tetragonal HgZnTe2 [#115], ε_biax = +3% in the (110) plane by Stillinger-Weber (force field) → lowest zone-centre optic mode frequency (negative when imaginary) 62.02 1/cm
tetragonal Ti2CoCu [#123] by GGA-PBE (remark: without LO-TO splitting) → maximum zone-center phonon frequency (no LO-TO splitting) 275 1/cm